DFT results

[dielectric-dependent range-separated hybrid r2SCAN] Co_Zr defect in a free-standing 1T-ZrSe2 monolayer: stable charge state at midgap Fermi level = -1 e, stable charge state, max. = 0.00 e, most negative stable charge state = -2 e